DFT results

We ran r2SCAN+rVV10 on O₂ on fluorinated wurtzite ZnO(101̄0) with 11.9 F/nm² (molecular adsorbate, areal density 0.75 nm⁻²) (remark: the surface is metastable, as it has a lower form) and found that its shortest nonbonded O···Zn distance between adsorbate O and surface Zn is 3.36 Å and its maximum change in O–O bond length upon adsorption is 0.000 Å.